compound & space group & system & theory & remark & result & experiment \\
\hline
F & Fmmm & at 3 GPa & HSE06+D3 & without LO-TO splitting & highest optical phonon frequency at Γ 1107 cm^-1 & - \\
Zr-W-Al-Ga compound Zr4W4Al3Ga & Amm2 & - & DFT (PBEsol) & - & lowest Γ-point phonon frequency excluding acoustic modes (imaginary reported as negative) -34.36 cm^-1 & - \\
beta-cristobalite-type GeO2 & I-42d & +1% biaxial strain parallel to (001) & DFT (r2SCAN) & - & calculated Eg^dir 4.674 eV & unstrained GeO2 (rutile, P42/mnm): band gap = 4.68 eV \\
ZrNbSiC & P63mc & - & hybrid DFT (HSE06) & - & N(E) within ~0.2 eV of EF 0.421 states/eV per atom & - \\
thallium niobium oxide (TlNbO4) & Pnc2 & - & AK13 & - & calculated Eg^dir 2.573 eV & - \\
RuGeSi & P-62m & - & hybrid DFT (HSE06) & - & calculated electronic band gap 0.00 eV & - \\
yttrium bismuth oxide (YBiO4) & C2/c & - & PET-OMat-S (machine-learned potential) & - & GH 57.64 GPa; E_VRH 149.2 GPa; Poisson's ratio (Hill) 0.294; polycrystalline P-wave velocity 5.190 km/s; aggregate shear-wave velocity VS 2.803 km/s; ΘD (elastic) 389.7 K & - \\
K-Rb-Sr-Bi compound KRb3Sr4Bi4 & I4mm & - & hybrid DFT (HSE06) & - & lattice constant a 8.104 angstrom; lattice constant c 17.46 angstrom; calculated density 4.292 g/cc; mean distance to the closest neighbouring atom 3.480 angstrom; shortest Sr–X distance (X in the first shell) 3.377 angstrom; d_max from Sr to its first coordination shell 3.399 angstrom & - \\